Relaxed structures from a DFT study of Ca on Al's site next to Ge on Al's site in AlN (P63mc)

They can include metastable forms and reference structures, such as a clean host or a free molecule. Learned potentials proposed many of the starting structures, and made any amorphous part.

A periodic cell (Al148CaGeN150, charge +1, net moment 1 μB), relaxed in DD-r2SCAN (23.6% exact exchange):
300
Lattice="15.468 0 0 -7.734 13.3956 0 0 0 14.8518" pbc="T T T"
Al 0.006 1.796 0
Al 3.091 1.8 -0.001
Al 9.265 1.84 0.005
Al 12.398 1.798 0.006
Al 6.184 1.851 -0.001
Al -1.541 4.466 -0.001
Al 1.545 4.466 0
Al 4.631 4.482 0.005
Al 10.838 4.478 0.006
Al -3.106 7.115 0.004
Al 3.104 7.123 0.005
Al -1.589 9.69 0.035
Al -4.66 9.812 0
Al 1.604 9.772 0.008
Al 4.651 9.796 0.002
Al 7.735 9.82 0
Al -6.217 12.509 0.002
Al -3.235 12.54 0.033
Ge 3.14 12.486 0.001
Al 6.224 12.52 0.012
N 0.001 1.788 1.89
N 3.097 1.786 1.889
N 6.188 1.792 1.896
N 9.285 1.787 1.895
N 12.375 1.784 1.89
N -1.545 4.467 1.889
N 1.546 4.467 1.89
N 4.638 4.469 1.895
N 7.736 4.465 1.888
N 10.834 4.468 1.895
N -3.092 7.146 1.892
N 3.095 7.143 1.895
N 6.187 7.146 1.889
N 9.283 7.145 1.89
N 0.002 7.152 1.888
N -4.639 9.825 1.89
N -1.548 9.826 1.897
N 1.555 9.825 1.895
N 4.642 9.827 1.888
N 7.735 9.826 1.89
N -6.188 12.504 1.891
N -3.094 12.502 1.896
N 3.102 12.501 1.874
N 6.191 12.506 1.894
N -0.007 12.497 2.118
Al 1.549 0.897 2.478
Al 4.647 0.903 2.488
Al 7.732 0.9 2.52
Al 10.826 0.917 2.492
Al 13.927 0.898 2.483
Al 0.002 3.575 2.477
Al 3.094 3.575 2.477
Al 6.187 3.578 2.48
Al 9.282 3.579 2.48
Al 12.378 3.578 2.479
Al -1.544 6.252 2.477
Al 1.549 6.251 2.478
Al 4.643 6.252 2.481
Al 7.735 6.251 2.474
Al 10.826 6.252 2.481
Al -3.102 8.926 2.492
Al 0.007 8.932 2.491
Al 3.1 8.924 2.487
Al 6.192 8.927 2.478
Al 9.279 8.928 2.477
Al -4.648 11.606 2.491
Al 1.531 11.597 2.532
Al 4.667 11.598 2.495
Al 7.739 11.607 2.484
Al -1.557 11.607 2.552
N 1.546 0.894 4.365
N 4.642 0.891 4.377
N 7.735 0.92 4.408
N 10.829 0.886 4.371
N 13.922 0.894 4.368
N 0 3.573 4.365
N 3.093 3.573 4.366
N 6.186 3.577 4.37
N 9.285 3.575 4.369
N 12.376 3.571 4.366
N -1.545 6.252 4.365
N 1.547 6.252 4.366
N 4.642 6.253 4.369
N 7.734 6.253 4.363
N 10.828 6.252 4.367
N -3.095 8.928 4.375
N 0.001 8.936 4.378
N 3.097 8.928 4.373
N 6.187 8.932 4.365
N 9.28 8.931 4.365
N -4.645 11.61 4.375
N -1.573 11.594 4.423
N 1.577 11.599 4.408
N 4.642 11.613 4.37
N 7.733 11.61 4.369
Al 0.001 12.506 4.931
Al 0.002 1.789 4.953
Al 3.092 1.789 4.952
Al 6.185 1.796 4.969
Al 9.283 1.795 4.97
Al 12.378 1.788 4.956
Al -1.545 4.465 4.952
Al 1.547 4.466 4.952
Al 4.639 4.468 4.952
Al 7.734 4.468 4.951
Al 10.83 4.467 4.952
Al -3.094 7.139 4.954
Al 0.001 7.142 4.954
Al 3.095 7.141 4.954
Al 6.189 7.144 4.952
Al 9.28 7.144 4.951
Al -4.644 9.822 4.956
Al -1.552 9.814 4.981
Al 1.555 9.817 4.975
Al 4.643 9.821 4.958
Al 7.734 9.822 4.953
Al -6.191 12.506 4.955
Al -3.105 12.505 4.98
Al 3.103 12.503 4.984
Al 6.192 12.506 4.957
N -0.001 1.788 6.842
N 3.089 1.789 6.839
N 12.377 1.788 6.842
N -1.546 4.465 6.841
N 1.546 4.466 6.841
N 4.638 4.467 6.841
N 7.735 4.467 6.839
N 10.83 4.465 6.841
N -3.094 7.14 6.842
N 0 7.14 6.841
N 3.093 7.144 6.843
N 6.188 7.145 6.841
N 9.28 7.144 6.84
N -4.644 9.822 6.842
N 4.642 9.824 6.844
N 7.733 9.824 6.842
N -6.191 12.505 6.842
N 0 12.501 6.843
N 6.187 12.504 6.844
N 6.184 1.79 6.856
N 9.286 1.788 6.857
N -1.548 9.818 6.867
N 1.549 9.82 6.86
N -3.1 12.504 6.866
N 3.099 12.504 6.865
Al 1.545 0.896 7.426
Al 4.634 0.902 7.425
Al 7.734 0.891 7.426
Al 10.833 0.9 7.431
Al 13.923 0.895 7.427
Al 0 3.574 7.426
Al 3.092 3.575 7.425
Al 6.187 3.579 7.426
Al 9.281 3.578 7.426
Al 12.376 3.574 7.425
Al -1.547 6.249 7.426
Al 1.548 6.249 7.426
Al 10.825 6.25 7.424
Al 4.641 6.251 7.425
Al 7.734 6.251 7.426
Al -3.102 8.923 7.425
Al 0.003 8.921 7.428
Al 3.099 8.926 7.429
Al 6.189 8.928 7.427
Al 9.277 8.927 7.426
Al -4.651 11.606 7.425
Al -1.543 11.613 7.431
Al 1.542 11.612 7.432
Al 4.647 11.607 7.432
Al 7.733 11.609 7.425
N 1.545 0.895 9.316
N 4.631 0.902 9.308
N 7.733 0.889 9.33
N 10.835 0.899 9.316
N 13.922 0.894 9.318
N 0 3.573 9.317
N 3.092 3.575 9.315
N 6.187 3.58 9.312
N 9.28 3.578 9.312
N 12.376 3.573 9.316
N -1.547 6.25 9.316
N 10.824 6.249 9.313
N 1.547 6.25 9.316
N 4.641 6.252 9.314
N 7.733 6.251 9.316
N -3.106 8.922 9.311
N 0.003 8.92 9.312
N 3.1 8.928 9.317
N 6.187 8.929 9.318
N 9.276 8.927 9.316
N -4.654 11.604 9.311
N -1.546 11.611 9.343
N 1.542 11.612 9.336
N 4.647 11.605 9.32
N 7.731 11.608 9.315
Al 0.001 1.789 9.899
Al 3.088 1.792 9.899
Al 6.178 1.795 9.885
Al 9.286 1.795 9.885
Al 12.38 1.791 9.899
Al -1.546 4.465 9.899
Al 1.547 4.465 9.899
Al 4.639 4.468 9.897
Al 7.733 4.467 9.9
Al 10.827 4.466 9.897
Al -3.098 7.135 9.894
Al 0.001 7.136 9.9
Al 3.096 7.14 9.897
Al 6.187 7.142 9.899
Al 9.279 7.142 9.898
Al -4.648 9.819 9.894
Al -1.551 9.799 9.865
Al 1.549 9.811 9.886
Al 4.643 9.819 9.899
Al 7.733 9.822 9.898
Al -6.195 12.505 9.894
Al -3.118 12.514 9.865
Al 0.002 12.508 9.921
Al 3.104 12.508 9.878
Al 6.191 12.505 9.895
N 0 1.789 11.792
N 3.088 1.79 11.793
N 6.166 1.799 11.765
N 9.3 1.797 11.768
N 12.379 1.789 11.796
N -1.546 4.465 11.792
N 1.546 4.466 11.791
N 4.635 4.47 11.786
N 7.735 4.464 11.793
N 10.832 4.466 11.786
N -3.097 7.132 11.785
N 0 7.14 11.795
N 3.095 7.139 11.787
N 6.187 7.144 11.791
N 9.28 7.143 11.79
N -4.645 9.822 11.788
N -1.556 9.786 11.752
N 1.549 9.803 11.773
N 4.641 9.825 11.797
N 7.733 9.824 11.79
N -6.199 12.507 11.785
N -3.132 12.515 11.751
N 3.115 12.513 11.765
N 6.192 12.507 11.79
N -0.009 12.494 11.875
Al -1.611 11.574 12.217
Al 10.83 0.897 12.336
Al 1.602 11.582 12.329
Al 4.653 11.612 12.343
Al 1.544 0.896 12.372
Al 4.637 0.901 12.359
Al 13.927 0.897 12.372
Al 7.731 0.962 12.361
Al 0.001 3.575 12.373
Al 3.093 3.577 12.373
Al 6.18 3.582 12.375
Al 9.286 3.58 12.375
Al 12.375 3.577 12.371
Al -1.548 6.248 12.371
Al 1.55 6.249 12.372
Al 4.641 6.25 12.374
Al 10.824 6.247 12.371
Al 7.733 6.25 12.374
Al -3.108 8.91 12.356
Al 0 8.925 12.357
Al 3.099 8.917 12.372
Al 6.191 8.926 12.372
Al 9.276 8.925 12.372
Al -4.664 11.608 12.355
Al 7.733 11.608 12.368
N -1.93 11.391 14.117
N 7.731 1.142 14.189
N 1.792 11.49 14.187
N 1.548 0.894 14.268
N 4.647 0.891 14.264
N 10.833 0.865 14.267
N 13.927 0.896 14.268
N 0.001 3.575 14.265
N 3.091 3.578 14.266
N 6.164 3.622 14.264
N 9.311 3.609 14.266
N 12.377 3.57 14.267
N -1.544 6.255 14.267
N 1.548 6.252 14.266
N 4.643 6.255 14.265
N 7.735 6.257 14.265
N 10.826 6.251 14.263
N -3.128 8.892 14.254
N 3.125 8.888 14.265
N 6.192 8.933 14.264
N 9.273 8.926 14.264
N 0.006 8.953 14.264
N -4.694 11.598 14.253
N 4.679 11.623 14.269
N 7.727 11.606 14.263
Ca -0.111 12.45 14.748
Al 7.735 4.473 14.845
Al 6.189 7.141 14.849
Al 0.008 7.138 14.85
Al 9.279 7.141 14.85

A periodic cell (Al148CaGeN150), relaxed in DD-r2SCAN (23.6% exact exchange):
300
Lattice="15.468 0 0 -7.734 13.3956 0 0 0 14.8518" pbc="T T T"
Al 0.006 1.795 0.001
Al 12.395 1.797 0.006
Al 9.263 1.853 0
Al -1.542 4.466 0
Al 1.543 4.465 0
Al 4.626 4.48 0.004
Al 10.84 4.482 0.007
Al -3.103 7.123 0.006
Al 3.1 7.12 0.005
Al 1.594 9.767 0
Al 4.65 9.794 0.001
Al 7.738 9.822 0
Al -6.209 12.507 0.004
Al 6.229 12.52 0.013
N -0.002 1.788 1.892
N 3.092 1.787 1.891
N 6.187 1.792 1.893
N 9.284 1.788 1.893
N 12.373 1.783 1.891
N -1.546 4.464 1.891
N 1.544 4.466 1.892
N 4.635 4.469 1.896
N 7.735 4.465 1.889
N 10.833 4.466 1.898
N -3.095 7.137 1.897
N 0 7.148 1.89
N 3.094 7.142 1.896
N 6.186 7.145 1.89
N 9.281 7.143 1.891
N -4.643 9.823 1.89
N -1.552 9.821 1.894
N 1.555 9.825 1.892
N 4.641 9.826 1.889
N 7.732 9.825 1.892
N -6.196 12.506 1.896
N -3.1 12.5 1.893
N 3.103 12.499 1.872
N 6.189 12.506 1.897
N 0.001 12.502 2.175
Al 1.548 0.895 2.477
Al 4.644 0.89 2.473
Al 7.728 0.906 2.531
Al 10.822 0.914 2.489
Al 13.925 0.897 2.484
Al 0.001 3.574 2.478
Al 3.092 3.572 2.476
Al 6.184 3.574 2.476
Al 9.281 3.579 2.479
Al 12.376 3.577 2.48
Al -1.546 6.252 2.476
Al 1.545 6.251 2.477
Al 4.641 6.251 2.481
Al 7.734 6.25 2.473
Al 10.827 6.252 2.481
Al -3.097 8.928 2.477
Al -0.005 8.936 2.475
Al 3.095 8.924 2.484
Al 6.192 8.926 2.477
Al 9.282 8.929 2.474
Al -4.644 11.609 2.476
Al -1.564 11.603 2.53
Al 1.535 11.591 2.543
Al 4.666 11.597 2.494
Al 7.739 11.607 2.484
N 1.544 0.894 4.367
N 4.64 0.893 4.371
N 7.734 0.931 4.416
N 10.828 0.886 4.371
N 13.921 0.894 4.37
N -0.001 3.572 4.367
N 3.091 3.574 4.366
N 6.184 3.579 4.368
N 9.285 3.576 4.37
N 12.375 3.57 4.368
N -1.546 6.25 4.366
N 1.546 6.251 4.366
N 4.641 6.253 4.369
N 7.733 6.253 4.364
N 10.826 6.251 4.369
N -3.098 8.924 4.369
N 0.002 8.934 4.371
N 3.098 8.926 4.372
N 6.186 8.931 4.366
N 9.278 8.93 4.365
N -4.649 11.609 4.368
N -1.579 11.591 4.416
N 1.586 11.593 4.416
N 4.643 11.612 4.37
N 7.731 11.609 4.37
Al 3.093 1.787 4.948
Al 7.733 4.467 4.95
Al 0 7.144 4.95
Al -4.642 9.823 4.949
Al -0.003 12.504 4.906
Al 0.002 1.789 4.954
Al 6.18 1.797 4.968
Al 9.282 1.796 4.972
Al 12.377 1.787 4.955
Al -1.546 4.466 4.953
Al 1.546 4.466 4.951
Al 4.638 4.467 4.95
Al 10.829 4.468 4.952
Al -3.095 7.142 4.95
Al 3.094 7.14 4.953
Al 6.188 7.144 4.952
Al 9.279 7.145 4.951
Al -1.554 9.814 4.968
Al 1.553 9.812 4.974
Al 4.641 9.82 4.957
Al 7.735 9.822 4.953
Al -6.19 12.504 4.951
Al -3.106 12.503 4.967
Al 3.104 12.502 4.986
Al 6.192 12.505 4.958
N -0.001 1.787 6.842
N 3.088 1.789 6.837
N 12.377 1.788 6.842
N -1.547 4.465 6.842
N 1.545 4.466 6.841
N 4.638 4.467 6.84
N 7.734 4.468 6.839
N 10.829 4.466 6.841
N -3.094 7.141 6.84
N 0 7.14 6.838
N 3.093 7.143 6.842
N 6.187 7.145 6.842
N 9.279 7.144 6.841
N -4.644 9.822 6.838
N 4.642 9.823 6.844
N 7.733 9.823 6.842
N -6.191 12.504 6.84
N 0.001 12.502 6.826
N 6.188 12.504 6.845
N 6.182 1.791 6.854
N 9.287 1.79 6.857
N -1.548 9.816 6.855
N 1.549 9.818 6.859
N -3.102 12.505 6.854
N 3.101 12.505 6.866
Al 1.547 0.894 7.425
Al 4.633 0.897 7.424
Al 7.732 0.886 7.421
Al 10.833 0.899 7.432
Al 13.923 0.895 7.428
Al 0 3.573 7.427
Al 3.092 3.573 7.425
Al 6.186 3.578 7.426
Al 9.28 3.579 7.427
Al 12.375 3.575 7.426
Al -1.547 6.251 7.425
Al 1.546 6.25 7.426
Al 4.64 6.251 7.425
Al 7.734 6.252 7.427
Al 10.827 6.252 7.424
Al -3.099 8.927 7.425
Al -0.002 8.923 7.427
Al 3.097 8.926 7.43
Al 6.189 8.929 7.428
Al 9.281 8.929 7.426
Al -4.646 11.607 7.425
Al -1.543 11.613 7.419
Al 1.537 11.612 7.427
Al 4.647 11.606 7.433
Al 7.736 11.609 7.426
N 1.545 0.894 9.315
N 4.631 0.899 9.305
N 7.733 0.889 9.322
N 10.836 0.899 9.314
N 13.923 0.895 9.318
N 0 3.573 9.317
N 3.092 3.574 9.314
N 6.187 3.581 9.311
N 9.28 3.58 9.312
N 12.376 3.574 9.317
N -1.547 6.25 9.315
N 1.546 6.251 9.316
N 4.641 6.252 9.314
N 7.734 6.252 9.317
N 10.826 6.252 9.313
N -3.102 8.926 9.309
N 0 8.921 9.309
N 3.1 8.927 9.316
N 6.189 8.929 9.319
N 9.279 8.929 9.316
N -4.649 11.605 9.309
N -1.545 11.612 9.319
N 1.542 11.612 9.328
N 4.649 11.605 9.319
N 7.734 11.608 9.315
Al 0.003 1.788 9.901
Al 3.092 1.788 9.902
Al 6.177 1.792 9.883
Al 9.283 1.793 9.883
Al 12.379 1.791 9.9
Al -1.546 4.467 9.901
Al 1.547 4.466 9.901
Al 4.639 4.466 9.899
Al 7.732 4.466 9.902
Al 10.828 4.468 9.899
Al -3.095 7.143 9.899
Al -0.001 7.142 9.902
Al 3.094 7.14 9.9
Al 6.187 7.142 9.901
Al 9.281 7.144 9.901
Al -4.641 9.823 9.901
Al -1.55 9.814 9.882
Al 1.545 9.812 9.885
Al 4.643 9.819 9.901
Al 7.736 9.823 9.9
Al -6.187 12.503 9.898
Al -3.104 12.508 9.881
Al -0.007 12.504 9.931
Al 3.101 12.507 9.876
Al 6.194 12.504 9.897
N 0 1.789 11.792
N 3.087 1.791 11.792
N 6.164 1.802 11.758
N 9.303 1.801 11.762
N 12.38 1.789 11.797
N -1.546 4.465 11.792
N 1.545 4.466 11.792
N 4.634 4.47 11.786
N 7.734 4.465 11.794
N 10.833 4.469 11.787
N -3.096 7.137 11.786
N 0 7.14 11.794
N 3.094 7.138 11.788
N 6.187 7.144 11.793
N 9.281 7.144 11.791
N -4.642 9.823 11.792
N -1.552 9.794 11.756
N 1.55 9.8 11.768
N 4.642 9.824 11.798
N 7.734 9.824 11.792
N -6.195 12.506 11.786
N -3.123 12.515 11.755
N 3.12 12.513 11.76
N 6.194 12.506 11.79
N -0.001 12.5 11.858
Al 10.827 0.895 12.333
Al 1.594 11.584 12.323
Al 4.653 11.612 12.342
Al 1.547 0.894 12.375
Al 4.639 0.892 12.367
Al 13.927 0.896 12.373
Al 7.728 0.955 12.356
Al 0.001 3.574 12.374
Al 3.093 3.574 12.376
Al 6.179 3.577 12.377
Al 9.286 3.58 12.375
Al 12.375 3.578 12.373
Al 4.64 6.249 12.376
Al -1.549 6.252 12.375
Al 1.547 6.25 12.376
Al 7.735 6.251 12.377
Al 10.828 6.251 12.376
Al -3.097 8.922 12.377
Al -0.006 8.932 12.365
Al 3.095 8.918 12.375
Al 6.193 8.927 12.374
Al 9.282 8.929 12.377
Al -4.649 11.612 12.376
Al -1.611 11.575 12.352
Al 7.739 11.609 12.373
N 7.732 1.185 14.171
N -1.822 11.453 14.163
N 1.826 11.469 14.169
N 1.54 0.897 14.269
N 4.64 0.891 14.265
N 10.831 0.863 14.267
N 13.925 0.896 14.269
N -0.002 3.574 14.266
N 3.087 3.575 14.269
N 6.158 3.627 14.265
N 9.315 3.619 14.266
N 12.376 3.568 14.268
N -1.546 6.247 14.268
N 1.544 6.25 14.269
N 10.826 6.248 14.266
N 4.641 6.254 14.266
N 7.735 6.258 14.267
N -3.131 8.873 14.265
N 0.003 8.945 14.266
N 3.127 8.882 14.267
N 6.193 8.932 14.266
N 9.272 8.925 14.267
N -4.712 11.605 14.264
N 4.69 11.621 14.269
N 7.725 11.607 14.265
Al 3.095 1.786 14.849
Al 6.175 1.845 14.841
Al 7.732 4.471 14.843
Al -0.002 7.149 14.849
Al 6.188 7.141 14.849
Al -4.647 9.819 14.844
Al -1.605 9.787 14.842
Al -3.158 12.478 14.84
Ca -0.029 12.496 14.796
Ge 3.148 12.478 14.847
Al 9.282 7.143 14.85

A periodic cell (Al148CaGeN150, charge -2), relaxed in DD-r2SCAN (23.6% exact exchange):
300
Lattice="15.468 0 0 -7.734 13.3956 0 0 0 14.8518" pbc="T T T"
Al 6.189 1.784 0
Al -1.532 4.477 0
Al 4.636 4.462 0.001
Al 7.723 4.476 0.006
Al -3.092 7.145 -0.001
Al -0.003 7.13 0.005
Al 6.198 7.127 0.005
Al -3.112 12.506 0.003
Ge 6.265 12.491 0.029
N -0.023 1.772 1.888
N 3.081 1.782 1.892
N 6.185 1.786 1.893
N 9.287 1.788 1.896
N 12.387 1.776 1.887
N -1.543 4.467 1.895
N 1.547 4.462 1.889
N 4.637 4.464 1.892
N 7.728 4.469 1.897
N 10.827 4.465 1.887
N -3.093 7.144 1.891
N -0.001 7.138 1.896
N 3.095 7.147 1.887
N 6.186 7.149 1.899
N 9.278 7.146 1.888
N -4.642 9.825 1.891
N -1.549 9.823 1.892
N 1.541 9.821 1.897
N 4.643 9.847 1.891
N 7.733 9.843 1.884
N -6.203 12.494 1.896
N -3.103 12.506 1.894
N -0.01 12.501 1.895
N 3.092 12.494 2.207
Al 1.524 0.883 2.479
Al 4.634 0.893 2.473
Al 7.742 0.889 2.472
Al 10.84 0.897 2.541
Al -0.002 3.561 2.474
Al 3.089 3.568 2.473
Al 6.185 3.571 2.475
Al 9.281 3.571 2.473
Al 12.376 3.563 2.473
Al -1.548 6.248 2.478
Al 1.548 6.25 2.472
Al 4.639 6.255 2.473
Al 7.733 6.255 2.477
Al 10.826 6.25 2.469
Al -3.096 8.932 2.473
Al -0.001 8.929 2.477
Al 3.097 8.942 2.472
Al 9.274 8.936 2.472
Al 6.187 8.951 2.481
Al -4.65 11.612 2.479
Al -1.553 11.612 2.474
Al 1.531 11.606 2.535
Al 13.909 0.887 2.589
Al 7.734 11.608 2.593
Al 4.615 11.587 2.691
N 6.173 12.487 2.804
N 1.549 0.895 4.374
N 4.641 0.896 4.365
N 7.729 0.895 4.372
N 10.823 0.937 4.433
N 0.016 3.596 4.364
N 3.096 3.574 4.364
N 6.184 3.573 4.366
N 9.272 3.583 4.367
N 12.362 3.602 4.366
N 1.545 6.25 4.362
N 4.639 6.246 4.365
N 7.735 6.249 4.367
N -1.549 6.255 4.367
N 10.828 6.254 4.361
N -3.094 8.928 4.364
N -0.008 8.922 4.369
N 3.08 8.906 4.371
N 6.189 8.923 4.378
N 9.293 8.905 4.363
N -4.615 11.609 4.368
N -1.557 11.608 4.367
N 1.482 11.588 4.423
N 13.919 1.035 4.497
N 7.862 11.536 4.496
N 4.543 11.521 4.578
Al 6.194 12.501 4.755
Al 3.094 1.788 4.947
Al 6.185 1.788 4.948
Al -1.546 4.466 4.943
Al 1.552 4.472 4.949
Al 4.64 4.464 4.95
Al 7.73 4.467 4.949
Al 10.821 4.475 4.947
Al -3.095 7.145 4.947
Al -0.002 7.141 4.948
Al 3.088 7.134 4.948
Al 6.187 7.138 4.947
Al 9.285 7.136 4.949
Al -4.643 9.823 4.945
Al -1.549 9.823 4.947
Al -3.089 12.505 4.95
Al 0.017 1.82 4.985
Al 9.27 1.8 4.967
Al 12.361 1.831 5.007
Al 1.54 9.813 4.966
Al 4.624 9.772 5.017
Al 7.755 9.79 4.988
Al -6.148 12.502 4.988
Al -0.025 12.504 4.97
Al 3.047 12.505 4.951
N 3.106 1.795 6.837
N 6.182 1.791 6.838
N -1.545 4.471 6.835
N 1.553 4.471 6.84
N 4.641 4.464 6.841
N 7.729 4.466 6.84
N 10.821 4.475 6.838
N -3.095 7.145 6.84
N 0 7.142 6.84
N 3.09 7.13 6.838
N 6.187 7.126 6.837
N 9.284 7.137 6.841
N -4.637 9.821 6.838
N -1.55 9.823 6.839
N -3.089 12.506 6.841
N 6.197 12.506 6.791
N 0.032 1.81 6.864
N 9.26 1.8 6.854
N 12.353 1.812 6.884
N 1.541 9.813 6.855
N 4.638 9.775 6.891
N 7.74 9.787 6.867
N -6.154 12.517 6.867
N -0.017 12.507 6.858
N 3.058 12.519 6.858
Al 4.642 11.618 7.341
Al 1.562 0.902 7.428
Al 4.642 0.895 7.426
Al 7.724 0.898 7.428
Al 10.811 0.896 7.426
Al 13.927 0.888 7.358
Al 0.004 3.585 7.428
Al 3.095 3.574 7.426
Al 6.186 3.572 7.426
Al 9.278 3.58 7.426
Al 12.371 3.59 7.429
Al 4.639 6.248 7.426
Al 7.735 6.248 7.425
Al -1.547 6.253 7.423
Al 1.546 6.25 7.428
Al 10.828 6.252 7.429
Al -3.093 8.93 7.426
Al -0.006 8.927 7.426
Al 3.083 8.913 7.434
Al 6.194 8.908 7.433
Al 9.29 8.922 7.432
Al -4.629 11.607 7.43
Al -1.552 11.608 7.431
Al 1.54 11.611 7.428
Al 7.731 11.612 7.358
N 1.562 0.901 9.306
N 4.642 0.894 9.316
N 7.723 0.898 9.309
N 10.814 0.896 9.313
N 13.931 0.909 9.26
N 0.003 3.591 9.31
N 3.095 3.575 9.317
N 6.186 3.573 9.317
N 9.28 3.583 9.312
N 12.374 3.599 9.307
N 4.64 6.248 9.316
N 7.737 6.249 9.315
N -1.547 6.257 9.313
N 1.546 6.251 9.318
N 10.829 6.254 9.319
N -3.091 8.929 9.317
N -0.01 8.926 9.312
N 3.079 8.912 9.307
N 6.197 8.91 9.305
N 9.296 8.921 9.315
N -4.626 11.602 9.312
N -1.553 11.605 9.316
N 1.539 11.606 9.32
N 4.633 11.608 9.272
N 7.751 11.601 9.264
Al 12.378 1.795 9.841
Al 4.64 9.813 9.84
Al 6.198 12.509 9.804
Al 0.005 1.792 9.86
Al 3.097 1.787 9.904
Al 6.186 1.787 9.906
Al 9.272 1.792 9.888
Al -1.546 4.471 9.901
Al 1.547 4.467 9.905
Al 4.641 4.465 9.904
Al 7.734 4.466 9.903
Al 10.827 4.468 9.906
Al -3.092 7.145 9.903
Al -0.001 7.145 9.902
Al 3.093 7.141 9.908
Al 6.189 7.139 9.904
Al 9.282 7.143 9.905
Al -4.636 9.823 9.904
Al -1.547 9.823 9.906
Al 1.543 9.816 9.89
Al 7.737 9.821 9.864
Al -6.182 12.503 9.861
Al -3.092 12.503 9.905
Al -0.006 12.507 9.892
Al 3.096 12.502 9.894
N 0.023 1.801 11.74
N 12.381 1.813 11.708
N 4.644 9.782 11.71
N 7.735 9.81 11.747
N -6.168 12.512 11.743
N 6.223 12.523 11.671
N 3.099 1.79 11.792
N 6.182 1.789 11.795
N 9.256 1.803 11.76
N -1.54 4.472 11.786
N 1.551 4.468 11.793
N 4.64 4.464 11.794
N 7.729 4.468 11.789
N 10.826 4.468 11.794
N -3.092 7.146 11.794
N 0 7.14 11.789
N 3.095 7.138 11.796
N 6.189 7.132 11.788
N 9.282 7.142 11.794
N -4.638 9.824 11.792
N -1.546 9.824 11.796
N 1.545 9.8 11.764
N -3.096 12.506 11.791
N -0.02 12.514 11.766
N 3.098 12.504 11.809
Al 10.835 0.946 12.339
Al 13.922 0.907 12.269
Al 4.708 11.582 12.252
Al 7.744 11.611 12.289
Al 1.542 0.89 12.354
Al 4.639 0.893 12.38
Al 7.738 0.893 12.374
Al 0.001 3.566 12.37
Al 3.093 3.572 12.377
Al 6.188 3.573 12.379
Al 9.277 3.573 12.381
Al 12.381 3.568 12.37
Al -1.544 6.25 12.379
Al 1.547 6.252 12.379
Al 4.643 6.251 12.379
Al 7.734 6.25 12.38
Al 10.828 6.252 12.381
Al -3.093 8.932 12.381
Al 0.003 8.927 12.382
Al 3.103 8.94 12.359
Al 6.189 8.931 12.358
Al 9.275 8.935 12.37
Al -4.647 11.615 12.372
Al -1.549 11.614 12.383
Al 1.515 11.59 12.36
N 4.955 11.426 14.037
N 13.918 0.972 14.115
N 7.845 11.571 14.138
N 10.835 1.174 14.157
N 1.329 11.483 14.18
N 1.541 0.892 14.255
N 4.634 0.899 14.271
N 7.735 0.896 14.269
N 0.01 3.576 14.265
N 3.094 3.57 14.268
N 6.181 3.574 14.271
N 9.254 3.621 14.268
N 12.4 3.631 14.26
N 4.642 6.246 14.271
N 7.737 6.247 14.269
N -1.544 6.254 14.268
N 1.552 6.251 14.271
N 10.829 6.26 14.269
N -3.097 8.929 14.27
N -0.025 8.886 14.269
N 3.108 8.943 14.261
N 6.232 8.872 14.255
N 9.291 8.924 14.262
N -4.639 11.613 14.265
N -1.598 11.61 14.27
Al -0.021 1.773 14.837
Al 3.081 1.783 14.849
Al 9.288 1.831 14.84
Al 12.393 1.838 14.822
Al 10.829 4.469 14.843
Al 9.281 7.145 14.848
Al 3.099 7.155 14.847
Al -4.642 9.828 14.847
Al -1.548 9.824 14.847
Al 1.512 9.803 14.842
Al 4.712 9.798 14.83
Al 7.744 9.83 14.832
Al -6.187 12.5 14.85
Al -0.033 12.483 14.843
Ca 3.19 12.48 14.824
Al 1.549 4.463 14.85
